Q: What does HSE06 hybrid DFT give for LiZrRhSi in No. 216?
A: The computed lowest direct bandgap is 2.656 eV, the hole eff. mass (directional harmonic avg.) is 0.842 m₀, the Hill shear modulus is 81.97 GPa, the E_Hill is 210.1 GPa, the second-order elastic constant C11 is 234.1 GPa and the second-order elastic constant C12 is 123.3 GPa.